compound	space group	case	functional	remark	result
elementary step CH$_3$F* + * → CH$_3$* + F* on tetragonal MoSi$_2$(112) with Si termination	-	-	r²SCAN+rVV10//rev-vdW-DF2	not checked against measurements	Δ$_r$E for separately adsorbed species -3.28 eV
surface-bound TaCl$_5$ on aluminum-terminated Al$_3$Ta(110)	-	-	detailed balance with unit sticking on RPBE//rev-vdW-DF2	the same calculation in rev-vdW-DF2 missed its lab check on binding energies	log10 of the desorption rate constant in s⁻¹ at 200 °C 8.4; log10 of the desorption rate constant in s⁻¹ at 300 °C 9.9; log10 of the desorption rate constant in s⁻¹ at 400 °C 10.9
HfCl$_4$ on bare t-W$_2$N(001) (β-Mo$_2$N structure type)	-	not dissociated, surface concentration 0.68E14 cm-2	r²SCAN+rVV10	the surface is metastable, as it has a lower form	shortest bond from adsorbate Hf to surface W 2.89 angstrom; shortest bond from adsorbate Cl to surface W 2.52 angstrom; largest change in Hf-Cl bond length on adsorption 0.197 angstrom
GaN	P63mc	wurtzite structure, in biaxial tension in (0001), equal strains in the plane, free along its normal	r2SCAN	-	lowest phonon frequency at 14% biaxial strain (small-supercell wavevectors, translational modes excluded, negative if imaginary) 3.25 THz
a-In-Ga-O (cation ratio In:Ga = 1:5)	-	Ga atom (neighbours O at 1.80, 1.83 and 1.85 Å; nearest metal Ga at 2.89 Å; 2.4 Å from the defect) with the most spin in its sphere at an O vacancy holding one H (charge 0; as H on metal; the missing O was bonded to 3 Ga; nearest metals Ga at 1.8 Å, Ga at 1.8 Å, Ga at 2.4 Å, Ga at 3.4 Å and Ga at 3.5 Å)	LAK on r²SCAN geometries	not checked against measurements; a learned potential made the glass; the isotropic part lacks core polarization; this form is never the stable one in HSE06	isotropic hyperfine parameter for ⁶⁹Ga 1113 MHz; ⁶⁹Ga principal hyperfine coupling (smallest in magnitude) 1043 MHz; gallium-69 principal hyperfine parameter A of intermediate magnitude 1045 MHz; largest-magnitude principal value of the ⁶⁹Ga hyperfine tensor 1252 MHz
silicon	Fd$\bar{3}$m, #227	H on an interstitial site at the Shockley partial with a 30° angle between Burgers vector and dislocation line, Burgers vector 1/6⟨112⟩, line along ⟨110⟩, glide plane (111), core structure: glide set, with its core atoms paired along the line, one defect per 15.4 Å of line	r2SCAN	not checked against measurements	charge transition level ε(+1/0) at the dislocation core, relative to the bulk VBM 0.43 eV; charge transition level ε(0/-1) at the dislocation core, relative to the bulk VBM 0.66 eV; charge transition level ε(+1/-1) in the bulk, relative to the VBM 0.56 eV
elementary step cyclo[CH$_2$CH$_2$CHCHCH]* → CpH* + H* over Rh(211)	-	-	rev-vdW-DF2	not checked against measurements	Δ$_r$E for separately adsorbed species -0.46 eV
a-WO$_3$ with 4.1 OH/nm² (W native oxide model)	-	reaction Mo(C6H6)2 → C12H11Mo* + H* (by C-H scission), surface cell area 1.46 nm², p = 10 Pa	transition-state theory on rev-vdW-DF2//r²SCAN+rVV10	this method missed its lab check on sticking probabilities; a higher saddle may lie on the way; a lower path may exist; a structure isn't fully relaxed; an electron probably moves on adsorption; may be too low, as electrons probably enter the slab's coarsely sampled conduction band; one patch of a glass that a learned potential made; the adsorbed molecule is an ion; the path was followed in a higher electronic state; the product can fall back, so it assumes a further step that takes 1 s; with estimated vibrations	log10 of the net rate per site in s⁻¹ at 150 °C, for this reaction in the absence of competing ones -14.4; log10 of the net rate per site in s⁻¹ at 250 °C, for this reaction in the absence of competing ones -13.4; log10 of the net rate per site in s⁻¹ at 350 °C, for this reaction in the absence of competing ones -13.4; log10 of the net rate per site in s⁻¹ at 450 °C, for this reaction in the absence of competing ones -13.4
amorphous In-Ga oxide (In:Ga = 1:2)	-	Ga atom (bonded to 5 O; to 4 O without the defect; 3.76 Å from the defect) at an O vacancy (charge 0; the missing O was bonded to 1 In and 3 Ga; nearest metals In at 1.8 Å, Ga at 1.9 Å, Ga at 2.3 Å, Ga at 2.3 Å and Ga at 3.2 Å)	LAK on r²SCAN geometries	such values missed their lab check; a learned potential made the glass	⁷¹Ga quadrupolar coupling constant C_Q -9.0 MHz
F on O's site in amorphous InGaZnO4 (cooled at 3 K/ps)	-	charge +1, as a fluoride ion, with F bonded to In at 2.19 Å, In at 2.20 Å, In at 2.40 Å	r2SCAN	a learned potential made the glass	maximum harmonic wavenumber ν̃_max of the defect atoms, host held fixed 418 cm-1; Bader effective charge of that F -0.80 e
Zr-O bond breaking by HF$_2$⁻(aq) in ZrO$_2$ modeled as a Zr(OH)$_2$F-OZr(OH)$_3$ cluster	-	3 additional explicit H₂O, etchant at 1 mol L⁻¹, path starting with binding of the new group at the metal center	LC-ωPBE-D3(BJ)/SMD//B3LYP-D4	this method missed its lab check; the change with temperature is unreliable; the metal has fewer neighbors than in many solids, so may react far more easily than its film; the metal may hold too few waters; ωB97M-V's barriers on metals are below measured ones; forms with a further bridge, which can be much lower, were left out	lg(k/s⁻¹) per bond from Eyring theory at 80 °C and c(etchant) = 1 mol/L 4.0
the gas-phase dissociative electron attachment e⁻ + SiEt2Cl2 → SiEt2Cl + Cl⁻	-	-	r²SCAN-D4//ωB97X-D3(BJ)	not checked against measurements	thermochemical threshold E$_{th}$(0 K) 1.27 eV
bare W(110)	-	Mo(CO)6 adsorbed on a full inhibitor layer of 1-hexyne (bound by BuCCH → C6H9* + ½ H2; 5.4 per nm²), less one molecule per cell,, 1.48 nm² cell, gas at 10 Pa	transition-state theory on optB88-vdW//r²SCAN+rVV10	not checked against measurements; its electronic state is in doubt; with estimated vibrations	base-10 logarithm of the equilibrium fractional coverage of the intact adsorbate at 250 °C, without reactions -7.5
amorphous Si$_3$N$_4$ surface with 4.3 NH$_2$ nm⁻² and 4.3 NH nm⁻²	-	(2,4-dimethylpentadienyl)(ethylcyclopentadienyl)ruthenium adsorbed on a full inhibitor layer of acetic acid (bound by AcOH + NH2* → C2H3O2* + NH3; 4.3 per nm²), supercell area of 1.16 nm²	transition-state theory on rev-vdW-DF2//r²SCAN+rVV10	not checked against measurements; one patch of a glass that a learned potential made; the slab has a lower form; with estimated vibrations	k$_B$ T² d ln k$_{des}$/dT for molecular desorption at 250 °C 0.73 eV; log10 of the molecular desorption rate constant in s⁻¹ at 150 °C 10.1; log10 of the molecular desorption rate constant in s⁻¹ at 250 °C 11.8; log10 of the molecular desorption rate constant in s⁻¹ at 350 °C 13.0
(10$\bar{1}$0)-plane 180° domain wall of wz-Al$_{0.500}$Sc$_{0.500}$N	-	IDB* (zigzag) domain wall, one random supercell of 216 sites, no configurational averaging	r²SCAN+rVV10	not checked against measurements	γ$_{DW}$ 135 mJ/m²; mean domain-wall motion barrier (rigid planar wall, one step) 138 mJ/m²
gas-phase electron-impact dissociative ionization e + GeOI → GeO⁺ + I + 2e	-	-	B2GP-PLYP-D3(BJ)//ωB97X-D3(BJ)	not checked against measurements	thermochemical threshold E$_{th}$(0 K) 11.19 eV
amorphous HfO2 with 6.7 OH per nm², carrying the product of MoF6 → MoF5* + F* (with one of the surface's O pulled off it and onto the Mo in the product's settled form)	-	reaction MoOF5* + H2 → MoHOF4* + HF, 1.19 nm² cell	r²SCAN+rVV10	not checked against measurements; a higher saddle may lie on the way; an unconfirmed saddle; one patch of a glass that a learned potential made; the precursor's own reaction is doubtful	activation barrier relative to the adsorbed state 1.37 eV; apparent activation energy relative to the separated reactants 1.29 eV
yttrium monosilicide	Cmcm, #63	yttrium interstitial	RPBE + transition-state theory with r²SCAN vibrations	the same calculation in r2SCAN missed its lab check on diffusion in compounds	log10 of the defect diffusion coefficient along the c axis in cm²/s at 300 °C -11.3
the gas-phase dissociative ionization e⁻ + AlMe2Et → AlMeEt⁺ + CH3 + 2 e⁻	-	-	r²SCAN-D4//ωB97X-D3(BJ)	not checked against measurements	thermochemical threshold E$_{th}$(0 K) 9.45 eV
Ca-Zr co-doped wurtzite AlN with 25% Ca and 25% Zr on the cation sites	-	cell and ions relaxed to zero stress, single Al$_{24}$Ca$_{12}$Zr$_{12}$N$_{48}$ SQS cell	r²SCAN+rVV10	-	unit-cell volume per cation site 26.16 Å^3; c-to-a ratio 1.497; average internal parameter u 0.4026
gaseous ClO2	-	name: chlorine dioxide	ωB97X-D3(BJ)	-	zero-point energy correction 0.170 eV
cassiterite (tin dioxide)	-	lithium substitutional on tin, q = -3	PBEsol	-	on-site spring constant k$_{min}$ of lithium in the most compliant direction 2.0 eV/Å²; intermediate principal value of the onsite force-constant tensor Φ$_{ii}$ of the lithium atom 2.5 eV/Å²; on-site spring constant k$_{max}$ of lithium in the direction of greatest stiffness 3.8 eV/Å²
gas-phase bond fission of IrF$_2$Cl$_2$ yielding IrF$_2$Cl + Cl	-	-	B2GP-PLYP-D3(BJ)//ωB97X-D3(BJ)	not checked against measurements	bond strength (BDE, 0 K) 2.54 eV
diamond (carbon)	-	boron interstitial, neutral charge state, 1 unpaired electron, defect concentration 1 × 10²⁰ cm⁻³	r²SCAN + T-matrix and Boltzmann transport	this method missed its lab check; leaves out scattering by the defect's spin or reorientation	lattice thermal conductivity at 300 K with a boundary scattering length of 20 nm 60.3 W/(m·K); lattice thermal conductivity at 300 K with a boundary scattering length of 100 nm 154 W/(m·K); lattice thermal conductivity at 300 K with a boundary scattering length of 1000 nm 305 W/(m·K)
Ru(tmm)(CO)3 adsorbed on Ru(10-11)	-	tmm: trimethylenemethane	detailed balance with unit sticking on optB88-vdW//rev-vdW-DF2	the same calculation in rev-vdW-DF2 missed its lab check on binding energies	log10 of the desorption rate constant in s⁻¹ at 200 °C -24.0; log10 of the desorption rate constant in s⁻¹ at 300 °C -16.4; log10 of the desorption rate constant in s⁻¹ at 400 °C -11.2
interstitial La in amorphous SiO$_2$	-	ground-state site in each structural model, averaged over models	DD-PBE0 on r²SCAN geometries	not checked against measurements; a learned potential made the glass	transition level (3+/+) above E$_v$ 5.27 eV; donor level (+/0) above E$_v$ 7.56 eV
gaseous RuO4	-	name: ruthenium tetroxide	CCSD(T)//ωB97X-D3(BJ)	-	ionization energy without geometry relaxation 12.77 eV
neutral Br atom interacting with a neutral Rb atom in vacuum	-	energies in the center-of-mass system, collision at zero impact parameter, lowest state found	scalar-relativistic ωB97M-V	not checked against measurements	minimum internuclear distance at a collision energy of 1 eV 2.080 angstrom; minimum internuclear distance at a collision energy of 3 eV 1.987 angstrom; minimum internuclear distance at a collision energy of 10 eV 1.782 angstrom; minimum internuclear distance at a collision energy of 30 eV 1.492 angstrom; minimum internuclear distance at a collision energy of 100 eV 1.152 angstrom; minimum internuclear distance at a collision energy of 300 eV 0.869 angstrom
zirconium diboride	P6/mmm, #191	AlB$_2$-type, (10$\bar{1}$0)[0001] shear, other stress components relaxed	r2SCAN	past the peak, where the crystal may have given way	relative change in shear-plane spacing at 27.6% shear strain 19.0 %
low quartz (silica)	-	sulfur substitutional on oxygen, charge +1, spin 1/2, about C1 symmetry, nucleus: O with 2 Si at 1.59 to 1.64 Å, 2.9 Å from the atom with the most spin	HSE06	-	principal component of A(¹⁷O) with the smallest absolute value 2.89 MHz; intermediate-magnitude principal value of the ¹⁷O hyperfine tensor 3.06 MHz; oxygen-17 hyperfine interaction tensor eigenvalue farthest from zero -11.2 MHz; core spin-polarisation contribution to A$_{iso}$(¹⁷O) 3.67 MHz
nickel monosilicide	Pnma, #62	substrate-free layer, 3.07 nm thick, parallel to the (100) plane, 48 atomic layers thick, Si surface and Ni subsurface layers 0.87 Å apart on each side before relaxation, [010] transport at 300 K, resolved by projection onto atom-centered spheres	r2SCAN	-	fraction of the ballistic conductance carried by layer 7 from the top (Ni) 3.6 %; fraction of the ballistic conductance carried by layer 8 from the top (Si) 0.7 %; fraction of the ballistic conductance carried by layer 9 from the top (Si) 0.8 %; fraction of the ballistic conductance carried by layer 10 from the top (Ni) 3.1 %; fraction of the ballistic conductance carried by layer 11 from the top (Ni) 3.0 %; fraction of the ballistic conductance carried by layer 12 from the top (Si) 0.7 %
gaseous AlMe(OMe)	-	name: methoxo(methyl)aluminium	ωB97M-V//ωB97X-D3(BJ)	-	Al 3s character of the vertically ionized orbital 36 %; Al 3p character of the vertically ionized orbital 30 %; C 2p character of the vertically ionized orbital 12 %; O 2p character of the vertically ionized orbital 8 %; residual weight of the vertically ionized orbital after projecting out the occupied free-atom shells 7 %; r$_{rms}$ of the orbital vacated on vertical ionisation 1.8 angstrom